Calculated properties

Ga1 N1, complex of a fluorine-on-nitrogen substitution and a boron-on-gallium substitution, charge +1, spin 1/2, about C1 symmetry, nucleus: Ga with 3 N at 1.91 to 1.92 Å and 1 F at 1.97 Å, 3.33 Å from the atom with the most spin | r2SCAN on HSE06 geometries (remark: this charge is never the stable one) | C_Q(⁶⁹Ga): 59.4 MHz | net spin within the atom's Voronoi cell: 0.040 electrons